DFT results

Q: What does PBEsol give for YRhH3 [Cmcm]?
A: The formation energy is -0.70 eV atom⁻¹.

Task: estimate the r2SCAN result for ScOI (scandium oxyiodide) [P21/c].
Answer: formation energy -2.80 eV atom⁻¹

Q: What does r2SCAN+rVV10 give for Lu7Zr3Sb7 [P4/nmm]?
A: The formation energy is -1.03 eV atom⁻¹.

Task: estimate the r2SCAN result for ZrReBe [Pnma].
Answer: formation energy -0.33 eV atom⁻¹

Q: What does r2SCAN give for Ca2ThS3 [P4/nmm]?
A: The formation energy is -2.30 eV atom⁻¹.

Q: What does r2SCAN+rVV10 give for Cs2PtSb2 [Cmcm]?
A: The formation energy is -0.61 eV atom⁻¹.

When IrO2 (P42/mnm) is measured, the formation enthalpy is -242 kJ/mol.
Task: estimate the r2SCAN result for anatase IrO2 [I41/amd].
Answer: formation energy -0.63 eV atom⁻¹

Task: estimate the r2SCAN+rVV10 result for Tl4TiS4 [P-1].
Answer: formation energy -0.82 eV atom⁻¹

Q: What does r2SCAN give for CaFe2O4-type strontium scandate?
A: The formation energy is -3.65 eV atom⁻¹.

Task: estimate the r2SCAN+rVV10 result for HgIn2Se2 [P-3m1].
Answer: formation energy -0.48 eV atom⁻¹

Q: What does r2SCAN give for LiBi2 [P4/mmm]?
A: The formation energy is -0.19 eV atom⁻¹.

Task: estimate the r2SCAN result for ScOBr (scandium oxide bromide) [Pmmn].
Answer: formation energy -3.06 eV atom⁻¹

Task: estimate the r2SCAN result for Zr3C [P63/mmc].
Answer: formation energy -0.50 eV atom⁻¹

Q: What does r2SCAN+rVV10 give for NaPF6 [P6322]?
A: The formation energy is -2.96 eV atom⁻¹.

Task: estimate the r2SCAN result for TiPdGe [P-62m].
Answer: formation energy -0.70 eV atom⁻¹

Task: estimate the r2SCAN result for K7AuC58 [P2/m].
Answer: formation energy -0.02 eV atom⁻¹

Task: estimate the r2SCAN result for Ca4RuRh2H12 [I4/mmm].
Answer: formation energy -0.65 eV atom⁻¹

Q: What does r2SCAN give for LuZn3 [Pnma]?
A: The formation energy is -0.37 eV atom⁻¹.

Q: What does r2SCAN give for NiAsP [P213]?
A: The formation energy is -0.33 eV atom⁻¹.

Q: What does r2SCAN give for Hf2Hg [I4/mmm]?
A: The formation energy is -0.17 eV atom⁻¹.

Q: What does r2SCAN give for ZrGeF6 [R3]?
A: The formation energy is -3.25 eV atom⁻¹.

Q: What does r2SCAN+rVV10 give for BaGe2Br6 [P4/mmm]?
A: The formation energy is -1.12 eV atom⁻¹.

Task: estimate the r2SCAN result for GeSi3 [I-42d].
Answer: formation energy 0.01 eV atom⁻¹

Task: estimate the r2SCAN+rVV10 result for BaAuP [P213].
Answer: formation energy -0.98 eV atom⁻¹